| Compound | System | Functional | Remark | Result |
|---|---|---|---|---|
| BPSG with an atomic ratio B:P:Si = 3:2:14 (modeled as Si28B6P4O75) | reaction Si-O + CH3OH → Si-OCH3 + H-O of one molecule with one Si-O bond, at one 1.63 Å bond picked for a low transition state, with the attacked Si bonded to 4 O, and the leaving O to 1 P and 1 Si at an angle of 151° to the bond, with the molecule beside it, before it reacts | r2SCAN+rVV10 | the glass is a bond-switching model | Bader charge of the attacked Si 3.27 e; Bader charge of the leaving O -1.60 e; Bader charge of the molecule's O -1.20 e; Bader charge of the transferred H 0.65 e |
| gaseous Ga2(C4H11OSi)2(CH2SiMe3)4 in the saturated vapor over solid Ga2(C4H11OSi)2(CH2SiMe3)4 (C4H11OSi has SMILES C[Si](C)(C)C[O-], CH2SiMe3 has SMILES C[Si](C)(C)[CH2-]) | molecular solid crystallizing in P-1, primitive cell containing 2 formula units | r2SCAN+rVV10//rev-vdW-DF2 | the same calculation in rev-vdW-DF2 missed its lab check on differences between like compounds; melting and decomposition are ignored | mole fraction (at the temperature where the vapor pressure is 1 Torr) 1 |
| surface reaction Al(C2H5)3* + ZrCl4* → Al(C2H5)3Cl* + ZrCl3* on an Al-terminated (110) slab of D0_23 ZrAl3 | - | optB88-vdW//rev-vdW-DF2 | the same calculation in rev-vdW-DF2 missed its lab check; further bonds break past the saddle | activation barrier from the separately adsorbed reactants 1.36 eV |
| Re diffusion along the Σ7 (21-30)[0001] symmetric tilt grain boundary in hcp Ru | - | RPBE | the same calculation in r2SCAN missed its lab check | activation energy including any defect formation (along [0001]) 2.28 eV; activation energy including any defect formation (along [4-510]) 3.33 eV |
| amorphous Ga-Zn-O with Ga:Zn = 1:2 | Zn atom (bonded to 4 O; to 3 O without the defect; 3.68 Å from the defect) at interstitial H (charge -1; as H on metal; nearest metals Ga at 1.7 Å, Zn at 1.7 Å, Ga at 2.6 Å, Zn at 2.9 Å and Zn at 3.3 Å) | LAK on r2SCAN geometries | such values missed their lab check; a learned potential made the glass; usually not the lowest form at this charge | quadrupole coupling C_Q of ⁶⁷Zn 14.2 MHz |
| CoCp2 adsorbed on chlorinated monoclinic HfO2(-111), with 2.3 terminal Cl and 6.9 bridging Cl per nm² | coverage 0.76 × 10¹⁴ cm⁻², molecular state | r2SCAN+rVV10 | not checked against measurements; the gap nearly closes, so it's sensitive to the cell and method | adsorption energy (negative if bound) -0.70 eV |
| a-Si3N4 with NH2 and NH surface densities of 4.3 and 4.3 nm⁻² | band of the Si-N stretch of NH bonded to Hf and Si (one mode per cell) at the reacting site after the step N-H* + Hf(NMe2)4 → N-Hf(NMe2)3* + HNMe2, 1.2 nm² surface cell | GGA-PBEsol | not checked against measurements; one small patch, and a learned potential made the glass; the product may have lower forms | infrared intensity (per cell, field normal to the surface) 55 km/mol |
| hydroxylated rutile SnO2(110) (4.7 terminal OH nm⁻², 4.7 bridging OH nm⁻²) | reaction O-In(NMe2)2* + H2O → O-In(NMe2)(OH)* + HNMe2 (co-reactant's ligand exchange; following O-H* + In(NMe2)3 → O-In(NMe2)2* + HNMe2; the grafted In is bonded to one O and one OH of the surface), 1.29 nm² supercell | transition-state theory on RPBE//r2SCAN+rVV10 | r2SCAN+rVV10 missed its lab check on barriers; sensitive to the slab's thickness; the starting fragment isn't quite the equation's | log10 of the rate of crossing the barrier in s⁻¹ (from the gas at 1 Torr, per free site, 400 °C) 2.2; log10 of the rate constant of crossing the barrier in s⁻¹ (from the adsorbed state, 100 °C) 9.7; log10 of the rate constant of crossing the barrier in s⁻¹ (from the adsorbed state, 200 °C) 10.4; log10 of the rate constant of crossing the barrier in s⁻¹ (from the adsorbed state, 300 °C) 10.9; log10 of the rate constant of crossing the barrier in s⁻¹ (from the adsorbed state, 400 °C) 11.2 |